Calculated properties

Within HISS, a (100)-oriented surface of Ni4Pd3Co in I4/mmm, no. 139 (9.2 Å film) (remark: doubtful: it includes the strain energy of another functional's geometry) is found to have a surface energy of 1.2 J m⁻².
Within r²SCAN+rVV10, the (010) surface of CsTlTeSe2 in C2/m (10.7 Å film) is found to have a surface energy of 0.2 J m⁻².
The (10-10) surface of Ni2AgIn in P-3m1 (14.6 Å film) was studied in SG4 (remark: doubtful: it includes the strain energy of another functional's geometry), where its surface energy equals 1.4 J m⁻².
A (0001)-oriented surface of Ir3Sc4 in R-3m, no. 166 (14.6 Å film) was studied in mBEEF (remark: doubtful: it includes the strain energy of another functional's geometry), where its surface energy equals 1.1 J m⁻².
A (0001)-oriented surface of Ag2Au2Mg3 in R-3m, no. 166 (6.7 Å film) was studied in PET-MAD-S 1.6 (machine-learned potential), where its surface energy equals 1.0 J m⁻².
Within DFT-HSE06, a (110)-oriented surface of InLa5Se4 in I4/m, no. 87 (13.7 Å film) (remark: doubtful: it includes the strain energy of another functional's geometry) is found to have a surface energy of 0.7 J m⁻².
A (100)-oriented surface of MoSi2-type Al2Os (9.5 Å film) was studied in LAK (remark: doubtful: it includes the strain energy of another functional's geometry), where its surface energy equals 2.9 J m⁻².
Within DFT-PBEsol, the (110) surface of ThNiSi in I41md (5.7 Å film) is found to have a surface energy of 1.7 J m⁻².
The (100) surface of Cs2MoOBr5 in I4mm (3.7 Å film) was studied in DFT-HSE06, where its surface energy equals 0.1 J m⁻².
Within MACE-MPA-0 (machine-learned potential), a (110)-oriented surface of Sn2Mg in C2/m, no. 12 (12.3 Å film) is found to have a surface energy of 0.4 J m⁻².
Within DFT-r2SCAN, the (110) surface of zinc-blende BePo in F-43m (10.3 Å film) is found to have a surface energy of 0.4 J m⁻².
Within DFT-PBEsol, a (001)-oriented surface of PdPt2Fe3 in P2/m, no. 10 (13.0 Å film) is found to have a surface energy of 2.0 J m⁻².